DFT results

With PBEsol on rescaled r²SCAN geometries, we obtain for the V_Ti–N complex in TiAl3 (titanium trialuminide) in I4/mmm (N next to 4 Al and 1 Ti, including the vacancy's formation, N taken from N2 gas, removed Ti referred to the pure element) (remark: not checked against measurements) an energy of solution ΔE_sol (ZPE not included) of 1.50 eV and a dissolution energy with r2SCAN zero-point correction of 1.51 eV.
Calculations on the V_Au–Cl complex in AuAl2 (gold dialuminide) in Fm-3m (Cl next to 8 Al, including the vacancy's formation, Cl taken from HCl with release of H2, removed Au referred to the pure element) with r²SCAN+rVV10 on rescaled r²SCAN geometries (remark: not checked against measurements; it has a very soft mode at the vacancy, so its vibrations are rough) yield a dissolution energy with r2SCAN zero-point correction of 3.23 eV.
With PBEsol on r²SCAN geometries, we obtain for ruthenium interstitial in amorphous Ti42C17N41 (relaxed from the largest voids, mean over sites) (remark: not checked against measurements; a learned potential made the glass) a solution energy referenced to bulk Ru of 0.47 eV.
Calculations on one Ar atom in amorphous HfSiO4 network (at one cell's lowest site, centred 3.01 Å from the nearest atom of the undisturbed glass, closest contact Ar to O 3.07 Å) with r²SCAN on r²SCAN+rVV10 geometries (remark: not checked against measurements; a learned potential made the glass) yield an insertion energy (from the gas phase, negative when bound) of 0.01 eV.
Calculations on an interstitial cobalt atom (Co(i)) in Nb2N (niobium subnitride) in P-31m with optB86b-vdW on r²SCAN geometries (remark: not checked against measurements) yield a solution energy of Co relative to bulk Co of 3.17 eV.
With optB86b-vdW on r²SCAN geometries, we obtain for a substitutional silver dopant (Ag(Cu)) in Cu (copper) in Fm-3m (remark: not checked against measurements) a solution energy of Ag relative to bulk Ag of 0.46 eV.
With r²SCAN on r²SCAN+rVV10 geometries, we obtain for one CO molecule in hydrogenated amorphous silicon nitride (SiN:H) with 20% H (modelled as Si44N62H26) (at one cell's lowest site, centred 2.07 Å from the nearest atom of the undisturbed glass, closest contact C to H 2.00 Å) (remark: not checked against measurements; the glass is a bond-switching model; for the intact gas, which may also react with the glass) an insertion energy (from the gas phase, negative when bound) of 0.51 eV.
Calculations on an interstitial fluorine atom (F(i)) in AlIr in Pm-3m (most stable site, F next to 2 Al and 2 Ir, F taken from HF with release of H2) with r²SCAN (remark: not checked against measurements; the real crystal is probably full of vacancies, unlike this ideal one) yield an energy of solution ΔE_sol (ZPE not included) of 4.79 eV and a solution energy E_sol including zero-point energy of 4.75 eV.